Task: estimate the harmonic transition-state theory on RPBE//rev-vdW-DF2 result for the reaction SiH2Cl2* → SiH2Cl* + Cl* on Si-terminated MnP-type RhSi(011) (axes b < a < c) precovered with 10.1 F per nm² (1.58 nm² cell) (remark: the surface itself rearranges; the layer rearranges into a lower form than its reference; the layer has a lower arrangement that the search missed; counts from the reactant's rearranged layer; the top may be too high, as its layer is in a higher form than the reactant's; may include a further rebuilding of the surface; only an estimate, as no saddle converged; the reactant is unbound in this method, so this means little).
Answer: log10 k$_{f}$(200 °C) in s⁻¹ -0.1, log10 k$_{f}$(300 °C) in s⁻¹ 2.1 and log10 k$_{f}$(400 °C) in s⁻¹ 3.6

Task: estimate the ωB97X-D3(BJ) result for the reactant complex (RC) for the ligand-exchange reaction ZrHCl$_{3}$ + AlH$_{3}$ → ZrH$_{2}$Cl$_{2}$ + AlH$_{2}$Cl in the gas phase (singlet state).
Answer: Al–Cl distance (bond formed in the reaction) 4.08 Å and Mayer bond order of the Al–Cl bond formed in the reaction 0.00

Q: What does r2SCAN+rVV10 give for Re_3 cluster on the bare buckled-dimer Si(100) surface in its p(2×2) cell (most stable isomer identified, with any surface reaction) (remark: this method missed its lab check; an atom lies within the surface; the lowest form lies wholly beneath the top layer; it reacts with the surface, and a lower structure may well be missing)?
A: The energy gain per atom on clustering of isolated adatoms (positive if clustering is favourable) is -0.92 eV, the energy per atom relative to the bulk metal is 1.02 eV and the average binding energy per atom of the supported cluster, free-atom reference (positive = bound) is 6.94 eV.

Task: estimate the HSE06 on r2SCAN geometries result for an In atom (bonded to 6 O; 2.40 Å from the defect) at interstitial H (charge +1; as a hydroxyl; nearest metals Ga at 2.3 Å, In at 2.4 Å, Ga at 2.5 Å, In at 2.7 Å and Ga at 2.8 Å) in amorphous In-Ga-O with In:Ga = 1:5 (remark: such values missed their lab check, which had only other elements; a learned potential made the glass; the sign means little, as η is near 1).
Answer: C_Q(¹¹⁵In) -246 MHz